Na₂IrAs in #63 was studied in r²SCAN, where its ρ_calc equals 6.23 g/cm3, its formation energy with respect to competing phases equals 167 meV/atom, its E_coh equals 3.31 eV atom⁻¹ and its density of states at the Fermi energy equals 0.19 per eV per atom.
LiNbO3-type FeScO₃ was studied in r2SCAN+U, at 0 K, by one route, where its spontaneous electric polarisation (Ps) equals 103.6 μC/cm2.
In the lab, SrCu2SiS4 (trigonal) shows a band gap of 3.04 eV. Within HSE, SrCu₂SiS₄ in #121 is found to have a calculated band gap of 2.42 eV.
Within DD-r2SCANH with spin-orbit coupling, Li3TlO2 in R-3m is found to have a calculated band gap of 2.73 eV.
Within an independent-particle absorption spectrum (r2SCAN+rVV10, shifted to HSE06's gap), CoAuSe2Br4 in Fdd2 (gap: HSE06, wavelength: 589, thickness: 500) is found to have a calculated absorption onset relative to the band gap of 0.11 eV, a refractive index at 589 nm of 3.43 and a Δn(589 nm) of 1.479.
Within r²SCAN, Li2TaF7 in R3m is found to have a calculated band gap of 6.47 eV.
C15 ZrW₂ was studied in GGA-PBE, where its total magnetic moment per atom equals 0.00 μB/atom.
When Cs2S (Pnma) is measured, the density is 4.15 g/cm³ (pycnometric) and the cohesive energy is 188.6 kcal/mol (experimental atomization energy per formula unit). Cs₂S in #225 was studied in GGA-PBE, where its ρ_calc equals 3.56 g/cm3 and its E_coh equals 2.52 eV atom⁻¹.
Within r2SCAN+rVV10, Cs2CdRuTe4 in I-42m is found to have a total magnetic moment per atom of 0.00 μB/atom.
Within r²SCAN, TiV₂Mn₂ in #129 is found to have a largest atomic magnetic moment of 2.61 μ_B, a saturation magnetization of 0.00 T and a modulus of the electron spin polarization P(EF) of 0.0 %.
ThIr₅ in #191 (compare: mixture) was studied in PBEsol against the same mixture, where its PBEsol decomposition energy ΔE_decomp (compound minus competing-phase mixture) equals 48 meV/atom.
Within r²SCAN, Tl₂MgO₄ in #91 is found to have a ρ_calc of 8.64 g/cm3, a formation energy with respect to competing phases of 19 meV/atom and an E_coh of 3.85 eV atom⁻¹.